Computed values

Within r2SCAN+U, VO2 in No. 14 is found to have a density of 4.16 g/cm³ and an energy above competing phases of 17 meV/atom. As measured, it has a density of 4.68 g/cm³. MoNSeO7 in No. 4 was studied in r2SCAN+rVV10, where its density equals 3.18 g/cm³, its energy above competing phases equals 115 meV/atom and its cohesive energy equals 4.36 eV/atom. Within r2SCAN+U, VNaF5 in No. 15 is found to have a density of 2.86 g/cm³ and an energy above competing phases of -10 meV/atom. Within DFT-r2SCAN, SnCuCl3 in No. 161 is found to have a density of 3.60 g/cm³, an energy above competing phases of 52 meV/atom and a cohesive energy of 3.07 eV/atom. InScN2 in No. 10 was studied in DFT-r2SCAN, where its density equals 6.00 g/cm³ and its cohesive energy equals 4.97 eV/atom. Mg2LaAsS5 in No. 4 was studied in r2SCAN+rVV10, where its density equals 3.64 g/cm³, its energy above competing phases equals 43 meV/atom and its cohesive energy equals 4.41 eV/atom. TaMoMn4Al2 in P4/mmm was studied in DFT-PBEsol, where its density equals 9.02 g/cm³, its energy above competing phases equals 35 meV/atom and its states at Fermi level equals 0.78 per eV per atom. VO in No. 63 was studied in r2SCAN+U, where its density equals 5.55 g/cm³ and its energy above competing phases equals 19 meV/atom. As measured, VO (Fm-3m) has a density of 5.758 g/cm³. Within DFT-r2SCAN, CaLaO2 in P-3m1 is found to have a density of 5.66 g/cm³, an energy above competing phases of 35 meV/atom, a cohesive energy of 6.03 eV/atom and a states at Fermi level of 0.26 per eV per atom. LaNb3Ga2B4 in C2/m was studied in DFT-r2SCAN, where its density equals 6.72 g/cm³, its energy above competing phases equals 122 meV/atom, its cohesive energy equals 6.08 eV/atom and its states at Fermi level equals 0.55 per eV per atom. ZrAlLaO5 in No. 14 was studied in DFT-r2SCAN, where its density equals 5.12 g/cm³, its energy above competing phases equals 59 meV/atom and its cohesive energy equals 7.03 eV/atom. Within r2SCAN+U, Cu2B2O5 in No. 2 is found to have a density of 4.32 g/cm³ and an energy above competing phases of 85 meV/atom. Within r2SCAN+rVV10, Ga2PtSiS6 in No. 15 is found to have a density of 4.16 g/cm³, an energy above competing phases of 60 meV/atom and a cohesive energy of 4.22 eV/atom. Within DFT-r2SCAN, Ag2SiO5 in No. 123 is found to have a density of 4.59 g/cm³, an energy above competing phases of 345 meV/atom, a cohesive energy of 3.95 eV/atom and a states at Fermi level of 0.43 per eV per atom. Within DFT-r2SCAN, Sc2Ca2O5 in No. 63 is found to have a density of 3.73 g/cm³, an energy above competing phases of 34 meV/atom and a cohesive energy of 6.49 eV/atom. Ga2MnSi3 in No. 3 was studied in DFT-r2SCAN, where its density equals 4.96 g/cm³, its energy above competing phases equals 140 meV/atom, its cohesive energy equals 3.80 eV/atom and its states at Fermi level equals 0.21 per eV per atom.